Computed values

## CHCCHCHCO on the (110) surface of molybdenum
optB88-vdW//rev-vdW-DF2 results
remark: the same calculation in rev-vdW-DF2 missed its lab check
ΔE_f (vs. CH4(g), H2O(g), H2(g)): 3.03 eV

## GaAl7N8 [Cm], interstitial Fe, an ordered alloy, in the growth that favours it most, with chemical potentials relative to the elements of -0.09 eV for Fe
r2SCAN with HSE06 band edges results
remark: a lower state may be missing; an unsure finite-size correction; not checked against measurements
defect formation energy at the valence band maximum (q = +3): 0.43 eV
defect formation energy at the valence band maximum (q = -3): 22.97 eV

## Y-substituted m-phase Hf0.5Zr0.5O2 (P21/c) with an Y cation fraction of 12.5% and a compensating O-vacancy fraction of 3.12%, clamped to the polar phase's (111) plane at +2% biaxial strain, in its own lowest orientation, one quasi-random Hf14Zr14Y4O62 cell
DFT (LDA) results
remark: not checked against measurements
shortest edge length of the pseudo-cubic unit cell: 4.967 Å
intermediate pseudocubic lattice parameter: 5.085 Å
longest pseudocubic lattice parameter: 5.296 Å

## protolytic elimination of CH3CHCH2 from Rh(CH2CHCH2)(CO)2 + CH3OH to form Rh(CH3O)(CO)2 in the gas phase
ωB97M-V//ωB97X-D3(BJ) results
Eckart tunneling coefficient of the highest-lying transition state at 100 °C: 1
Eckart tunneling coefficient of the highest-lying transition state at 200 °C: 1
Eckart tunneling coefficient of the highest-lying transition state at 300 °C: 1
Eckart tunneling coefficient of the highest-lying transition state at 400 °C: 1

## supported W_6 cluster on bare β-phase Mo2N(001), lowest heaped or upright form
DFT-PBEsol results
closest W···W contact within the cluster: 2.47 Å
shortest distance to a surface N atom: 2.01 Å
Bader net charge on the supported cluster (positive = electron-deficient): 0.43 e
net Hirshfeld spin moment of the cluster: 0.0 μ_B
adhesion energy relative to the free cluster frozen in its supported geometry (positive = bound): 19.48 eV

## silicon-I, defect pair of substitutional Bi and a monovacancy (Bi_{Si}–Va_{Si}), net spin 2 μB at charge +1 and 1 μB at charge 0
HISS results
remark: the spin is unsure; may be a broken-symmetry spin state; other motions may carry the capture; such barriers missed their lab check, and real ones can be far lower
Marcus barrier for electron capture in charge state +1: 2.08 eV

## amorphous SiO2 dried to 1.4 free OH per nm², with strained Si atoms exposed, reaction [C6H5N]H* + MoCl5 → [C6H5N]MoCl4* + HCl at a full inhibitor layer of aniline (bound by aniline → C6H6N* + H*; 1.4 per nm²), less one molecule per cell,, 1.45 nm² cell
r2SCAN+rVV10 results
remark: one patch of a glass that a learned potential made; the slab has a lower form
reacting H-Cl distance at the transition state: 1.47 Å
reacting Mo-N distance at the transition state: 2.11 Å
reacting N-H distance at the transition state: 1.42 Å
reacting Mo-Cl distance at the transition state: 2.91 Å

## NbAl3 (niobium trialuminide) [I4/mmm], H diffusing interstitially, no tunneling, in the slowest direction, along [001]
RPBE + harmonic transition-state theory on rescaled r2SCAN geometries and vibrations results
remark: not checked against measurements
log₁₀ D (D in m²/s) at 100 °C: -18.0
log₁₀ D (D in m²/s) at 400 °C: -12.2
log₁₀ D (D in m²/s) at 800 °C: -9.6
activation energy for diffusion from the Arrhenius slope at 400 °C: 0.96 eV
base-10 logarithm of the Arrhenius prefactor for diffusion in m²/s at 400 °C: -5.0

## gas-phase reaction TiCl3(OEt) → TiCl2(OEt) + Cl
a collision-limit estimate on CCSD(T)//PBE0-D3(BJ) results
remark: not checked against measurements
log10 of an upper bound on the high-pressure rate constant in s⁻¹ at 200 °C: -25.6
log10 of an upper bound on the high-pressure rate constant in s⁻¹ at 300 °C: -18.1
log10 of an upper bound on the high-pressure rate constant in s⁻¹ at 400 °C: -12.9

## adsorbate-free wurtzite ZnO(10-10), reaction Zn* + SiF4(g) → [1 Si in Zn's place, with 2 F adsorbed]* + ZnF2(g) at a top Zn atom (originally bonded to 3 O), 1.34 nm² cell
rev-vdW-DF2//r2SCAN+rVV10 results
remark: not checked against measurements
energy of reaction for the conversion: 0.54 eV

## amorphous Hf2Si2O5N2, reaction Hf-N + NH3 → Hf-NH2 + H-N of one molecule with one Hf-N bond, mean over 3 typical bonds
rev-vdW-DF2 on r2SCAN+rVV10 geometries results
remark: barely checked against measurements; a learned potential made the glass; probably about 0.2 eV too low, to judge by coupled cluster on molecules; the search is unsure in glasses with a metal; at some sites the attacked bond doesn't fully break; at some sites a higher saddle may lie on the way; at some sites it includes a lasting rearrangement of the glass
E(TS) − E(free molecule) − E(empty glass): 2.04 eV

## glassy In2O3, In atom (bonded to 6 O; 3.68 Å from the defect) at interstitial H (charge -1; as a hydroxyl; nearest metals In at 2.6 Å, In at 2.7 Å, In at 3.0 Å, In at 3.1 Å and In at 3.2 Å)
DFT (r2SCAN) results
remark: such values missed their lab check, which had only other elements; a learned potential made the glass; it may ionize in a larger cell; metals trap two of the electrons, and in HSE06 such forms are almost never as stable as charge +1; includes a lasting rearrangement of the glass; the sign means little, as η is near 1
¹¹⁵In nuclear quadrupole coupling constant (C_Q): 149 MHz
EFG tensor asymmetry: 0.96

## clean CoSi2(111) with the surface stacking sequence Si/Co/Si, surface Si atom (bonded to 3 Co and 3 Si, and to Cl of the adsorbate; level with the adsorbate-free surface's top heavy atom; one of 2 alike) beside intact adsorbed AlCl3, coverage 0.91 per nm²
r2SCAN+rVV10 results
smallest bonded Si–Co distance: 2.25 Å
d_max(Si–Co): 2.28 Å
min. Si-Si bond distance: 2.57 Å
longest Si-Si bond distance: 2.61 Å
silicon–chlorine bond distance to the adsorbate: 2.34 Å

## perovskite (SrTiO3)_4 cell with 1 Sr missing and W occupying 1 of the Ti positions, lowest arrangement found, stress-free, space group P1, pseudocubic axes a ≤ b ≤ c
DFT-PBEsol results
remark: not checked against measurements; omits the quantum motion that keeps real SrTiO3 non-polar; includes local shifts around the defects
site-averaged Ti polar displacement δ_a: 0.019 Å
mean polar displacement Δ_Ti along b: 0.062 Å
mean polar off-centring of titanium along the c axis: 0.127 Å

## otherwise H-covered 4H-SiC(11-20), reaction N2(g) → N2* (addition to dangling bonds; one N atom bonds to each site) at two top atoms that surface each other across a trough (bare Si and bare C), 1.07 nm² cell
r2SCAN+rVV10 results
interatomic distance of the newly created N-Si bond in the reaction product: 1.82 Å
interatomic distance of the newly created N-C bond in the reaction product: 1.58 Å

## amorphous Al2O3 film surface with an areal OH density of 7.2/nm², reaction C6H4N3* + H2 → benzotriazole + H* at a full inhibitor layer of benzotriazole (bound by benzotriazole + OH* → C6H4N3* + H2O; 3.6 per nm²), 1.11 nm² cell, gas at 10 Pa
transition-state theory on ωB97M-V//r2SCAN+rVV10 results
remark: r2SCAN+rVV10 missed its lab check on layers' densities and losses; one patch of a glass that a learned potential made; other bonds change too; the slab has a lower form
log10(k_−1/s⁻¹) for the reverse step at 250 °C: 2.9
k_B T² d ln k_des/dT for the gaseous product at 250 °C: 1.52 eV
log10 k_des (k_des in s⁻¹) for the gaseous product at 250 °C: 3.4
log10 of the reaction probability at 250 °C: -17.8